Simulation summary

* Cs1 N28 Si14 Ti2 W5 (space group Pm, no. 6): r2SCAN meta-GGA formation enthalpy -1.13 eV per atom
* Ga1 Ir3 Sc2 (space group Cmmm, no. 65): r2SCAN meta-GGA volumetric mass density 13.10 g/cm3, formation energy ΔEcp relative to the most competing phases 30 meV atom⁻¹, atomization energy per atom 6.30 eV per atom, density of states at the Fermi level 0.14 per eV per atom
* Co1 O4 V1 (space group I4_1md, no. 109): r2SCAN+U theoretical energy gap 1.28 eV
* As1 Na3 (space group P6_3cm, no. 185): HSE06 hybrid DFT theoretical energy gap 0.75 eV
* Rb1 S4 Si1 Y1 (space group P2_1, no. 4): r2SCAN meta-GGA net magnetic moment μ 0.00 μB per atom
* Ta7WSi16 (space group F222), (115) surface: r2SCAN meta-GGA surface formation energy 2.13 J/m^2
* B1 Fe5 Sn2 (space group I4/mcm, no. 140): r2SCAN, with faces that a learned potential relaxed and DFT didn't nanoparticle formation energy ΔEf at a size of 5 nm, using slab models relaxed only with a machine-learned interatomic potential 0.324 eV per atom
* B1 Be2 N4 P1 (space group Pc, no. 7): r2SCAN meta-GGA compression modulus 272 GPa
* KAgS (space group P4/nmm), (001) surface: r2SCAN+rVV10 ionisation energy I at the semilocal level 2.26 eV, χ (semilocal DFT) 1.14 eV
* N1 O1 Ti6 (space group P-31c, no. 163), (11-23)-oriented surface: r2SCAN meta-GGA surface formation energy 2.22 J/m^2
* LiAl2SbTe2 (space group I-4m2): r2SCAN+rVV10 formation enthalpy -0.61 eV per atom
* Ba6Mg2CrTaMo2O18 (space group Immm): r2SCAN+U shear modulus 88 GPa, Young's modulus E 220 GPa
* Pt13Te23 (space group P31m): r2SCAN+rVV10 net magnetic moment μ 0.00 μB per atom
* Mg1 P2 Si5 (space group P-4m2, no. 115), neutral Mg-site vacancy, Mg-rich conditions: r2SCAN meta-GGA formation energy 2.78 eV
* Ge2 Ho3 Ni6 (space group Im-3m, no. 229): r2SCAN meta-GGA (remark: 4f moments left out) net magnetic moment μ 0.00 μB per atom
* Co3 Ni1 Pt4 (space group P4mm, no. 99): r2SCAN meta-GGA maximum on-site magnetic moment 2.17 Bohr magnetons, Js 0.86 T, absolute value of the spin polarization at EF 52 %, energy gain of the FM state over the most stable alternative spin configuration 16 meV per magnetic atom
* Ag8 B7 Gd1 Hg15 Se32 Zn1 (space group P-4, no. 81): r2SCAN meta-GGA atomic volume 24.6 A^3/atom
* Ir1 Ni1 Sb2 (space group Pnnm, no. 58): r2SCAN meta-GGA volumetric mass density 11.14 g/cm3, atomization energy per atom 4.50 eV per atom, density of states at the Fermi level 0.41 per eV per atom
* P3 Rb1 Sn1 Th1 (space group Cmcm, no. 63): r2SCAN+rVV10 compression modulus 28 GPa
* Ba1 Ca2 O3 (space group P-3m1, no. 164): HSE06 hybrid DFT theoretical min. direct gap 4.07 eV, theoretical band gap with SOC 3.85 eV
* Br4 F8 Sn3 (space group P2_1/c, no. 14): rev-vdW-DF2 formation enthalpy -1.84 eV per atom
* α-TeO2 (space group P41212), (100) surface: r2SCAN+rVV10 surface formation energy 0.65 J/m^2
* Na1 O2 (space group Pnma, no. 62): r2SCAN meta-GGA formation enthalpy -0.85 eV per atom; vs expt.: Na1 O2 (Fm-3m): formation enthalpy = -61.9 kcal/mol (single crystal, 298 K)
* BaSrNiCu2 (space group Cmcm): r2SCAN meta-GGA volumetric mass density 5.39 g/cm3, formation energy ΔEcp relative to the most competing phases 89 meV atom⁻¹, atomization energy per atom 3.21 eV per atom, density of states at the Fermi level 0.56 per eV per atom
* CsLiCu2Si4O12 (space group C2/m): r2SCAN+U compression modulus 68 GPa
* Ca1 Pd1 Sr1 (space group Pnma, no. 62), H at an interstitial site: r2SCAN meta-GGA binding energy of a single interstitial H atom 0.58 eV, ΔV_rel(H_i) 0.6 Å³, net cell magnetic moment change ΔM for one added H atom 0.00 Bohr magnetons
* Bi1 Ge1 O6 Ta1 (space group P312, no. 149): DD-RSH-CAM with spin-orbit coupling theoretical smallest vertical gap relative to the band gap Eg, both from DD-RSH-CAM 0.12 eV
* Ag7 Mo4 O16 (space group R-3m, no. 166), (11-26)-oriented surface, slab: large: r2SCAN meta-GGA E_ads(F) from r2SCAN 0.67 eV
* Hf2 N3 Na1 (space group P-3m1, no. 164), (0001)-oriented surface: r2SCAN meta-GGA ionization energy 1.34 eV
* Al1 O3 Sc1 (space group R3c, no. 161), (10-14)-oriented surface: r2SCAN meta-GGA surface formation energy 1.80 J/m^2
* KMgHfF7 (space group Cmcm): r2SCAN+rVV10 atomic volume 13.5 A^3/atom
* As1 Co1 Ge1 Ni2 (space group Pnma, no. 62), (101)-oriented surface, slab: large: RPBE RPBE adsorption energy of H -0.61 eV, RPBE adsorption energy of Cl -1.00 eV, DFT-RPBE ΔΔE_ads(H − Cl) 0.39 eV